First-principles data

HISS predicts that the (10-11) surface of KSnF3 (R-3) (16.0 Å film) has an ionization potential of 6.0 eV.
r2SCAN+D3(BJ)-ATM gives Al1 Ga1 Hf1(0 0 1) surface (P4/nmm) (thickness t = 7.0 Å) a work function of 4.1 eV.